Simulation summary

- MoNb2W3 (P4/mmm, tetragonal): optB88-vdW N(E) within ~0.4 eV of EF 0.522 states/eV per atom
- Fe4SbAs (Imma, orthorhombic): r2SCAN+SOC N(E) within ~0.4 eV of EF 0.504 states/eV per atom, maximum site-projected spin moment 2.950 μ_B, maximum on-site orbital magnetic moment (absolute value) 0.066 μ_B
- TaNbRu (Fmm2, orthorhombic): HSE06 N(E) within ~0.4 eV of EF 0.618 states/eV per atom, ΔE_mix vs. I4/mmm Ta2Ru and I4/mmm Nb2Ru -3.970 meV per atom
- SrMgAg2Si2 (C2/m, monoclinic): r2SCAN N(E) within ~0.4 eV of EF 0.380 states/eV per atom
- Y2CoPtC (P4/mmm, tetragonal): HSE06 N(E) within ~0.4 eV of EF 0.349 states/eV per atom
- Pd2InGa (Cmmm, orthorhombic): HSE06 N(E) within ~0.4 eV of EF 0.274 states/eV per atom, maximum zone-centre phonon frequency ω_max of the modelled cell 185.4 1/cm
- TaMoN2 (P-6): r2SCAN N(E) within ~0.4 eV of EF 0.438 states/eV per atom
- Hf2RuTiO8 (Cmmm, orthorhombic): PBEsol N(E) within ~0.4 eV of EF 0.286 states/eV per atom, spin polarisation of the electronic states near the Fermi level -91.78 %, maximum site-projected spin moment 1.421 μ_B
- Fe2PdPt (I-4m2, tetragonal): PBEsol+SOC N(E) within ~0.4 eV of EF 0.981 states/eV per atom, maximum site-projected spin moment 2.922 μ_B, maximum on-site orbital magnetic moment (absolute value) 0.089 μ_B
- MgMo2O4 (Fd-3m, cubic), under 9 GPa: r2SCAN+SOC N(E) within ~0.4 eV of EF 0.440 states/eV per atom
- SrPt2Al9 (P6/mmm, hexagonal), using the SrCo2Al9 cell parameters: PBEsol N(E) within ~0.4 eV of EF 0.353 states/eV per atom
- Ruddlesden-Popper Sr3Fe2O6 (I4/mmm, tetragonal): PBEsol (remark: not the ground state) N(E) within ~0.4 eV of EF 0.418 states/eV per atom, spin polarisation of the electronic states near the Fermi level -64.04 %, maximum site-projected spin moment 3.236 μ_B
- Co2RhNi3Mg6 (Immm), +1% biaxial strain in the (001) plane: PBEsol N(E) within ~0.4 eV of EF 0.939 states/eV per atom, E_strain 1.833 meV per atom, mean in-plane stress (negative in compression) 2.079 GPa
- Cd2AuAg6Zn3 (C2/m, monoclinic): HSE06 N(E) within ~0.4 eV of EF 0.235 states/eV per atom, ΔE_mix vs. P4/mmm AuAg2Zn and P4/mmm CdAg2Zn 5.122 meV per atom
- Ga2Al4N5P (P3m1, trigonal), biaxially strained by +2.25% in the (11-20) plane, cell otherwise fixed: HSEsol+SOC N(E) within ~0.4 eV of EF 0.034 states/eV per atom, E_strain 15.26 meV per atom, mean in-plane stress (negative in compression) 8.888 GPa
- Zr4Nb3VW4 (P2/m, monoclinic): PBEsol N(E) within ~0.4 eV of EF 1.061 states/eV per atom, Voigt–Reuss–Hill shear modulus 59.88 GPa, VRH-averaged elastic modulus E 162.3 GPa, maximum zone-centre phonon frequency ω_max of the modelled cell 311.8 1/cm, ΔE_mix vs. Imma ZrNbW and Imma ZrVW 2.33 meV per atom, VRH Poisson's ratio 0.355
- STe2 (Fmmm, orthorhombic): SCAN (remark: doubtful) N(E) within ~0.4 eV of EF 0.458 states/eV per atom
- Hg6S5Se (C2/m): optB88-vdW N(E) within ~0.4 eV of EF 0.430 states/eV per atom
- MnPd (P4/mmm, tetragonal): WC N(E) within ~0.4 eV of EF 0.561 states/eV per atom, maximum site-projected spin moment 3.530 μ_B; vs lab value: MnPd (CuAuI type, P4/mmm): ordered moment = 4.4 μB (for Mn, 298 K, neutron diffraction)
- Sn2Ge3Se6 (C2, monoclinic): SCAN+rVV10 N(E) within ~0.4 eV of EF 0.332 states/eV per atom
- Ta3Nb5AlGaGe2 (P1): r2SCAN N(E) within ~0.4 eV of EF 0.626 states/eV per atom, maximum zone-centre phonon frequency ω_max of the modelled cell 406.0 1/cm, ΔE_mix vs. P422 Ta8AlGaGe2 and P422 Nb8AlGaGe2 -0.740 meV per atom
- TiRu2RhAl2 (P2/m): r2SCAN N(E) within ~0.4 eV of EF 0.404 states/eV per atom
- SrZnCdGeSi (C2, monoclinic): AM05 N(E) within ~0.4 eV of EF 0.269 states/eV per atom
- MoCu2 (Cmcm, orthorhombic), using the TiCu2 cell parameters: HSEsol N(E) within ~0.4 eV of EF 0.580 states/eV per atom